Computed values

Calculations on hexagonal ZrZn₃ (space group P6₃/mmc, hexagonal) with DFT (r2SCAN) yield an electronic DOS in a window of about ±0.4 eV centered on the Fermi energy of 0.372 states/eV per atom.

Calculations on the (110) surface of tetragonal CaY₂Au₃ (space group P4/mmm, tetragonal) (t_film = 10.1 Å) with hybrid DFT (HSE06) yield a work function of 3.2 eV.